Calculated properties

formula	symmetry	case	theory	result
VCrCSi	R3m	-	GGA-PBEsol	average DOS within approximately ±0.4 eV of the Fermi level 0.953 states/eV per atom; spin polarization near EF -2.54 %; maximum site-projected spin moment 0.267 Bohr magnetons
AgCoGaO3	Pmn21	-	PBE+rVV10L	average DOS within approximately ±0.4 eV of the Fermi level 0.475 states/eV per atom; spin polarization near EF -85.60 %; maximum site-projected spin moment 2.541 Bohr magnetons
TiN	-	point defect O_N, 12.5% O-doped	r²SCAN	average DOS within approximately ±0.4 eV of the Fermi level 0.378 states/eV per atom
Na2NBr	P-6m2	-	AM05	average DOS within approximately ±0.4 eV of the Fermi level 0.323 states/eV per atom